Formula	Space group	System	Method	Remark	Result
Sc2Te3	R-3m, No. 166	point defect V(Te)^{×} (3-fold site), 35-site supercell	LDA	doubtful	net spin magnetic moment per cell 0.071 μB
LiAuF6	R-3	Ni substituting for Au, 1 in 4	r2SCAN	-	net spin magnetic moment per cell 1 μB; max. atomic spin moment ms 0.434 μB
WMoS2Te2	P-6m2, No. 187	point defect W(Te)^{×}, 24-site supercell	optB86b-vdW	-	net spin magnetic moment per cell 0.057 μB; max. atomic spin moment ms 0.015 μB
In6PAs3Sb2	P3m1, No. 156	point defect V(In)^{×} (site 5 of 6), 36-site supercell	PBE+D3(BJ)	doubtful: the moment doesn't fit the electron count, so bands are partly filled on this k-mesh	net spin magnetic moment per cell 0.675 μB; max. atomic spin moment ms 0.062 μB
GaAlO3	R3c, No. 161	point defect V(Ga)^{×}, 40-site supercell	LDA	-	net spin magnetic moment per cell 3 μB; max. atomic spin moment ms 0.269 μB
RbNaHI	P4mm, No. 99	point defect Te(I), 12.5% Te-doped	r2SCAN	-	net spin magnetic moment per cell 1 μB; max. atomic spin moment ms 0.383 μB
HfZrO4	P21, No. 4	point defect N(O) (site 2 of 4), 6.25% N-doped	PBEsol	-	net spin magnetic moment per cell 1 μB
ZrO2	P42/nmc, No. 137	point defect Cl(O), 1-in-16 replacement	PBEsol	-	net spin magnetic moment per cell 0.999 μB; max. atomic spin moment ms 0.321 μB